Calculated properties

We ran binary-encounter-Bethe (BEB) theory on Hartree-Fock orbitals with an ωB97M-V threshold on gaseous NbF5(CO) (name: carbonylpentafluoroniobium) (remark: not checked against measurements; its ionization threshold is unsure) and found that its total electron ionization cross section at 15 eV is 0.0174 Å².